DFT (PBEsol) predicts that SnHfO$_{4}$ (Pmn2$_{1}$, #31) has a computed band gap of 2.3 eV. r2SCAN+rVV10 predicts that Ga$_{2}$AlB$_{3}$N$_{6}$ (R3, #146) (at p = 6 GPa) has a computed band gap of 1.7 eV.